Crystal & Space group & Method & Remark & Energy of formation [eV/atom] & observed \\
\hline
SrCu4Ag & R3m & DFT-HSE06 & - & 0.03 & - \\
TiAuIn & F-43m & DFT-PBEsol & - & -0.31 & - \\
hexagonal CaCu2Al3 intermetallic & #191 & PET-OMAD-S (machine-learned potential) & - & -0.32 & - \\
monoclinic barium platinum iodide Ba2PtI & #11 & WC & doubtful: it includes the strain energy of another functional's geometry & -1.16 & - \\
cubic ScCu4Zn intermetallic & #216 & rev-vdW-DF2 & - & -0.22 & - \\
Ti2NiB2 & Cmmm & DFT-r2SCAN & - & -0.81 & - \\
ScAl4N5 & I-4m2 & DFT (LDA) & doubtful: it includes the strain energy of another functional's geometry & -1.92 & - \\
orthorhombic Co2RhNi3Sc6 intermetallic & #71 & DFT-PBEsol & - & -0.53 & - \\
monoclinic lanthanum copper oxide La3CuO6 & #10 & DFT-PBEsol & - & -2.78 & - \\
V6MoRh & Cmmm & DFT-r2SCAN & - & -0.23 & - \\
CuAu2BiIn & P3m1 & DFT-PBEsol & - & 0.01 & - \\
AgBi3S6 & P-1 & r2SCAN+D3(BJ) & doubtful: it includes the strain energy of another functional's geometry & -0.31 & - \\
monoclinic Pt2ZrSe5Te & #8 & r2SCAN+SOC & doubtful: it includes the strain energy of another functional's geometry & -0.71 & - \\
tetragonal MoAgNi2 intermetallic & #119 & DFT-PBEsol & - & 0.32 & - \\
trigonal Mg2BaP2O8 & #147 & WC & - & -2.79 & - \\
rhombohedral ordered SrS0.25Se0.75 & #166 & MS-B86bl & doubtful: it includes the strain energy of another functional's geometry & -2.10 & - \\
orthorhombic ordered Ni2Ga0.5Al0.5Sn & #47 & DFT-r2SCAN & - & -0.17 & - \\
tetragonal cesium calcium hydride Cs2CaH4 & #139 & OFR2 & - & -0.42 & - \\
tetragonal RuRbKO2Cl4 & #119 & r2SCAN+D3(BJ) & - & -1.46 & - \\
trigonal WTa2Mo6 intermetallic & #162 & LAK & - & -0.08 & - \\
cubic cesium zinc lead chloride Cs2ZnPbCl6 & #225 & DFT-r2SCAN & - & -1.76 & - \\
SrAgO2 & P4/mmm & RPA@r2SCAN & doubtful: it includes the strain energy of another functional's geometry & -1.61 & - \\
rhombohedral TiNbCN & #160 & PET-OMat-S (machine-learned potential) & - & -1.07 & - \\
tetragonal CuAg2SbS4 & #121 & DFT-PBEsol & - & -0.14 & - \\
tetragonal ordered Mg0.4Zn0.6O & #119 & MS2 & doubtful: it includes the strain energy of another functional's geometry & -1.99 & - \\
rhombohedral RuLiP2O6 & #146 & DFT-r2SCAN & - & -1.50 & - \\
trigonal ordered MoS0.25Te1.75 & #156 & DFT (LDA) & doubtful: it includes the strain energy of another functional's geometry & -0.32 & - \\
triclinic Cd5PbTe3S3 & #1 & DFT-PBEsol & - & -0.45 & - \\
orthorhombic yttrium monoaluminate & #62 & MACE-MPA-0+D3(BJ) (machine-learned potential) & - & -3.58 & formation enthalpy = -1813.4 kJ/mol (perovskite, 298 K) \\
Hf3S3Se2Te & P3m1 & rev-vdW-DF2 & - & -1.53 & - \\
triclinic ordered Na2SnSe1.5S0.5Te & #1 & DFT-PBEsol & - & -0.65 & - \\
tetragonal BiCd4TeSBr & #119 & rVV10 & - & -0.35 & - \\